DFT results

| Formula | Space group | System | Functional | d_min(Si–Se), q = +1 [Å] | Silicon displacement from the lattice site in the +1 charge state [Å] | d_min(Si–Se), q = 0 [Å] | Silicon displacement from the lattice site in the 0 charge state [Å] |
|---|---|---|---|---|---|---|---|
| arsenic selenide | C2/m | Si dopant on an As site, Wyckoff position 4i, 6-fold coordinated by Se, average bond length 2.68 Å | DD-RSH-CAM | 2.40 | 0.08 | 2.44 | 0.08 |